Computed values

* aqueous OH⁻ attack on the Si-H bond in Si(CH3)3-H as a cluster model of hydrogen-rich SiC or SiCO, 3 further explicit waters, etchant at 1 mol/L, associative path: ωB97M-V/C-PCM//B3LYP-D4 (remark: this method missed its lab check) ΔG of the reactant complex vs. separated reactants (25 °C) 40.5 kJ/mol, G(TS1) − G(separated reactants) for Si–O formation at 25 °C 86.8 kJ/mol, free energy of intermediate 1 (adduct) at 25 °C with respect to the separated reactants 73.0 kJ/mol, G(TS2) − G(separated reactants) for the Si–H bond-breaking step at 25 °C 84.8 kJ/mol, G(INT2) − G(separated reactants) at 25 °C (bond broken, new group on the center) 30.7 kJ/mol, G(product complex) − G(separated reactants) at 25 °C -71.1 kJ/mol
* fluorinated monoclinic HfO2(-111), with 18.3 F per nm², recoil ejection of F from the surface, kick 50° from the outward normal at a random open azimuth to the F atom, which has 1 F-Hf bond to the surface and is outermost, 1.31 nm² cell at 0 K, one trajectory after a recoil of 11.14 eV: r²SCAN molecular dynamics restoring force on F at 7.96 fs 3.23 eV/Å, restoring force on F at 18.35 fs 1.38 eV/Å, restoring force on F at 30.29 fs 0.62 eV/Å, restoring force on F at 43.11 fs 0.39 eV/Å, restoring force on F at 57.76 fs 0.14 eV/Å
* Ta2AlC [P63/mmc], Zn migration by the vacancy mechanism, on Al's site, paired with a vacancy of Al: optB86b-vdW on r²SCAN geometries (remark: the same calculation in r2SCAN missed its lab check; diffusion in real samples may be far faster) Q with thermal equilibrium vacancies (relative to bulk Al) 3.62 eV
* BCl2⁻ formation through loss of neutral NC4H8 in DEA to gaseous BCl2(NC4H8), ligand: pyrrolidino: B2GP-PLYP-D3(BJ)//ωB97X-D3(BJ) (remark: not checked against measurements) E_th (thermochemical, 0 K) 4.17 eV
* amorphous Ga-Zn mixed oxide with a molar Ga-to-Zn ratio of 2:1, Zn atom (bonded to 4 O; to 5 O without the defect; 2.46 Å from the defect) at an O vacancy holding two H (charge 0; as two H on metals; the missing O was bonded to 2 Ga and 2 Zn; nearest metals Ga at 2.2 Å, Ga at 2.4 Å, Zn at 2.5 Å, Zn at 2.6 Å and Ga at 3.6 Å): r²SCAN (remark: not checked against measurements; a learned potential made the glass; with the core hole its sign may differ) initial-state contribution to the Zn 1s binding energy shift from the average over Zn atoms in the defect-free film 0.53 eV, initial-state ΔBE(Zn 1s) vs. the same atom without the defect 0.41 eV
* gaseous CoBr2, name: cobalt dibromide: binary-encounter-Bethe (BEB) theory on G0W0 levels//ωB97X-D3(BJ) (remark: not checked against measurements) total electron ionization cross section at 100 eV 10.9 Å², total electron ionization cross section at 200 eV 8.74 Å², total electron ionization cross section at 500 eV 5.29 Å², total electron ionization cross section at 1000 eV 3.27 Å²
* a-InGaZnO4 at a low density of 5.53 g/cm³, O atom (of a hydroxyl; neighbours In at 2.13 Å (which has 6 O), In at 2.13 Å (5 O); H at 0.972 Å; 0.97 Å from the defect) at interstitial H (charge +1; as a hydroxyl; nearest metals In at 2.6 Å, In at 2.7 Å, Zn at 2.8 Å, Zn at 3.0 Å and In at 3.1 Å), 1 eV broadening, energy scale calibrated to ZnO's measured peak: LAK with a full core hole on r²SCAN geometries (remark: not checked against measurements; a learned potential made the glass) O K-edge absorption cross section at the 1st of 2 peaks 1.76 Mb, maximum cross-section σ_max of O K-edge absorption peak 2 of 2 0.85 Mb
* clean Mo(100) surface after addition of 5.1 F/nm², recoil ejection of MoF from the surface, kick along the outward normal to the group MoF as a whole with ligands that it shared with its neighbours, which has 9 Mo-Mo and 1 F-Mo bonds to the surface and whose Mo lies 1.48 Å below the highest atom, 0.79 nm² cell at 0 K, one trajectory after a recoil of 7.331 eV: r²SCAN molecular dynamics restoring force on MoF at 15.75 fs 3.26 eV/Å, restoring force on MoF at 32.95 fs 2.80 eV/Å, restoring force on MoF at 52.31 fs 2.28 eV/Å, restoring force on MoF at 75.2 fs 1.83 eV/Å, restoring force on MoF at 104.62 fs 1.22 eV/Å, restoring force on MoF at 140.58 fs 0.82 eV/Å
* single Pb atom on freestanding GaS monolayer with one S vacancy in the top S layer, where it lands from above: r²SCAN+rVV10 (remark: this method missed its lab check) h above the central plane of the sheet 3.38 Å
* near-interfacial V_Si center in a Si3N4-on-Si(001) stack, 9.3 Å into the Si from interface 1, at a site bonded to 4 Si: TASK (remark: one site in one model; shallow levels aren't counted; a nearby site is lower; a lower state of another sort isn't counted; the defect moves or rebonds away from this site; the carrier is trapped on other atoms nearby) charge state of lowest formation energy with E_F at the silicon valence band edge 0.00 e, stable charge q with the Fermi energy at the bottom of the Si conduction band -2 e
* RhAl [Pm-3m], Ru on Rh's site: RPBE on r²SCAN geometries (remark: not checked against measurements) Ru impurity formation energy, referenced to bulk Ru and bulk Rh 0.34 eV
* α-cristobalite SiO2(101) with 4.9 Q³ silanols/nm², C atom (in C8H11O2Si; bonded to 3 H and O; one of 2 alike) of the adsorbed product of the step O-H* + SiPh(OMe)3 → O-SiPh(OMe)2* + MeOH, coverage 0.61 per nm²: PBEsol ΔSCF on r²SCAN+rVV10 geometries (remark: not checked against measurements; the product may have lower forms) C 1s binding energy shift with respect to C bonded to 3 H and O in gaseous PhSi(OMe)3 0.02 eV
* the aqueous equilibrium [Ga(H2O)6]³⁺ + C6H12NO4⁻ ⇌ [Ga(C6H12NO4)(H2O)2]²⁺ + 4 H2O, ligand, in any protonation state: bicinate: PBE0-D3(BJ)/SMD//B3LYP-D4 with no outer waters (remark: the same calculation in ωB97M-V/SMD missed its lab check; the method's mean absolute error on like measurements is 10.0 log units) log10 of the association constant at 25 °C 24.7
* Ru atom dissolved interstitially in amorphous WO3, charge 0, mean over cells' lowest sites: DD-PBE0 on r²SCAN geometries (remark: not checked against measurements; a learned potential made the glass; charge or spin leaves the guest in some cells; the glass settled further in some cells) solution energy relative to a free ruthenium atom -3.39 eV
* wurtzite AlN [P63mc], W on Al's site, charge 0, spin 3/2, about Cs symmetry, nucleus: Al with 4 N at 1.88 to 1.89 Å, 3.23 Å from the atom with the most spin: PBEsol on HSE06 geometries (remark: the ground state is unsure; the isotropic part lacks core polarization) ²⁷Al Fermi contact coupling A_iso 16.4 MHz, b(²⁷Al) = (A_∥ − A_iso)/2 1.12 MHz
* atomic S on the ferromagnetic Ni(100) surface, 1.8 S atoms/nm², most stable site: BEEF-vdW on rescaled rev-vdW-DF2 geometries (remark: the same calculation in rev-vdW-DF2 missed its lab check on pure metals) S adsorption energy E_ads referenced to gas-phase H2S minus H2 (negative values are exothermic) -2.49 eV
* corundum (aluminum oxide), point defect Hg_Al, net spin 1 μB at charge 0 and 0 μB at charge -1: HISS (remark: from an extrapolated curve; such barriers missed their lab check, and real ones can be far lower) classical barrier to hole trapping by the defect in charge state -1, from configuration-coordinate curves 0.23 eV
* amorphous mixed oxide of indium, gallium and zinc in the atomic proportions 5:1:6, In atom (bonded to 5 O at 2.01 to 2.22 Å), defect-free, quenched sample 5: r²SCAN (remark: such values missed their lab check, which had only other elements; a learned potential made the glass) ¹¹⁵In NMR quadrupolar coupling parameter C_Q 212 MHz, EFG tensor asymmetry 0.76
* bare Cu(111) slab, C atom (in CH3; bonded to 3 H, and to 3 Cu of the surface) of reacted CdMe2 (split into CH3Cd (on Cu) and CH3 (on Cu)), coverage 1.14 per nm²: r²SCAN+rVV10 (remark: other products may be lower) d_C-H 1.10 Å, closest C–Cu contact distance to the surface 2.19 Å, d_max(C–Cu) to the surface 2.22 Å, height along the surface normal, measured from the adsorbate-free slab's topmost heavy atom 1.7 Å
* the reaction CH3CH2OH* → CH3CH2O* + H* on Ir(111) precovered with 7.8 CO per nm², 1.03 nm² cell: harmonic transition-state theory on optB88-vdW//rev-vdW-DF2 (remark: the same calculation in rev-vdW-DF2 missed its lab check on clean surfaces' barriers; the layer rearranges into a higher form than its reference, and a lower one may exist; any barrier to entering the layer is left out) log10 of the reactive sticking probability at 300 °C, assuming no blocking by the layer -5.0
* La2O3(0001) (hexagonal, hydroxylated, 10.0 OH/nm²), Al atom (in CH3AlCl; bonded to C and Cl, and to 2 O of the surface) of the adsorbed product of the step O-H* + AlMe2Cl → O-AlMeCl* + CH4, coverage 0.83 per nm²: r²SCAN on r²SCAN+rVV10 geometries (remark: one of several forms of this termination; the surface is metastable, as it has a lower form; the product may have lower forms) ground-state QTAIM charge of Al 2.39 e
* hexagonal gallium nitride, In_Ga-Vac_Ga pair, net spin 3 μB at charge 0 and 2 μB at charge -1: r²SCAN (remark: the spin is unsure; such barriers missed their lab check, and real ones can be far lower) Marcus activation energy for electron capture by the defect in charge state 0 0.70 eV, Marcus barrier for valence-band hole capture by the -1 charge state 0.16 eV
* gaseous PhCF3, name: trifluoromethylbenzene: binary-encounter-Bethe (BEB) theory on G0W0 levels//ωB97X-D3(BJ) (remark: not checked against measurements) total electron ionization cross section at 10 eV 0.0398 Å², total electron ionization cross section at 12 eV 0.603 Å², total electron ionization cross section at 15 eV 1.78 Å², total electron ionization cross section at 20 eV 4.88 Å², total electron ionization cross section at 30 eV 10.4 Å², total electron ionization cross section at 50 eV 15.7 Å²
* gaseous TeOBr, name: bromooxotellurium: binary-encounter-Bethe (BEB) theory on G0W0 levels//ωB97X-D3(BJ) (remark: not checked against measurements) Maxwell-averaged electron ionisation rate coefficient ⟨σv⟩ at T_e = 2 eV 3.5e-16 m³/s, Maxwell-averaged electron ionisation rate coefficient ⟨σv⟩ at T_e = 3 eV 2.8e-15 m³/s, Maxwell-averaged electron ionisation rate coefficient ⟨σv⟩ at T_e = 5 eV 1.7e-14 m³/s, Maxwell-averaged electron ionisation rate coefficient ⟨σv⟩ at T_e = 10 eV 8.1e-14 m³/s